Computed values

Task: estimate the r2SCAN+rVV10 result for CdSrCs2Br6 (space group I4/m, tetragonal).
Answer: net magnetic moment μ 0.0 μ_B/atom

Task: estimate the r2SCAN+rVV10 result for Bi2AgO2I3 (space group I4/mmm, tetragonal).
Answer: net magnetic moment μ 0.0 μ_B/atom

Q: What does r2SCAN give for Au5Mg4LiGe5 (space group P63mc, hexagonal)?
A: The net magnetic moment μ is 0.0 μ_B/atom.

Q: What does r2SCAN give for NaEr2Hg6 (space group P6/mmm) (remark: 4f moments left out)?
A: The net magnetic moment μ is 0.0 μ_B/atom.

Q: What does r2SCAN give for Nb2CS MAX phase?
A: The net magnetic moment μ is 0.0 μ_B/atom.

Task: estimate the r2SCAN result for Lu3NiGa5 (space group P-62m).
Answer: net magnetic moment μ 0.0 μ_B/atom

Q: What does r2SCAN+rVV10 give for tin(II) phosphite (space group Cc, monoclinic)?
A: The net magnetic moment μ is 0.0 μ_B/atom.

Q: What does r2SCAN+rVV10 give for Ga2GeTe (space group Pmc21)?
A: The net magnetic moment μ is 0.0 μ_B/atom.

Task: estimate the HSE06 result for anatase hafnium oxide.
Answer: net magnetic moment μ 0.0 μ_B/atom

Task: estimate the r2SCAN result for Ru4Al2SiB2 (space group P4/mmm).
Answer: net magnetic moment μ 0.0 μ_B/atom

Q: What does r2SCAN give for La7Lu (space group Fm-3m)?
A: The net magnetic moment μ is 0.0 μ_B/atom.

Q: What does r2SCAN give for CuLa2LiO4 (space group P4/mmm, tetragonal)?
A: The net magnetic moment μ is 0.0 μ_B/atom.

Q: What does r2SCAN+rVV10 give for TiNaCsSe3 (space group Cmcm, orthorhombic)?
A: The net magnetic moment μ is 0.0 μ_B/atom.

Q: What does r2SCAN give for SnInBa (space group P-6m2, hexagonal)?
A: The net magnetic moment μ is 0.0 μ_B/atom.

Task: estimate the r2SCAN+rVV10 result for K2NaB3F12 (space group P213, cubic).
Answer: net magnetic moment μ 0.0 μ_B/atom

Task: estimate the r2SCAN result for CuZn2RhO4 (space group R-3m).
Answer: net magnetic moment μ 0.0 μ_B/atom

Task: estimate the r2SCAN+rVV10 result for In2CaTe (space group P4/mmm, tetragonal).
Answer: net magnetic moment μ 0.0 μ_B/atom

Task: estimate the r2SCAN result for Ga3Na3S4 (space group C2/m, monoclinic).
Answer: net magnetic moment μ 0.0 μ_B/atom

Task: estimate the r2SCAN+rVV10 result for Ca2MgP2 (space group P3m1).
Answer: net magnetic moment μ 0.0 μ_B/atom

Task: estimate the r2SCAN+rVV10 result for AlLiK2H3F3 (space group R-3m, rhombohedral).
Answer: net magnetic moment μ 0.0 μ_B/atom

Q: What does r2SCAN give for Co2TbSi2 (space group I4/mmm, tetragonal) (remark: 4f moments left out)?
A: The net magnetic moment μ is 0.0 μ_B/atom.

Q: What does r2SCAN give for Os2YLu3 (space group P4/mmm, tetragonal) (remark: the magnetic order is undecided)?
A: The net magnetic moment μ is 0.0 μ_B/atom.

Q: What does r2SCAN+D4 give for TiC2N4 (space group Pbcn, orthorhombic)?
A: The net magnetic moment μ is 0.0 μ_B/atom.

Task: estimate the r2SCAN+rVV10 result for β-Cu4BaS3.
Answer: net magnetic moment μ 0.0 μ_B/atom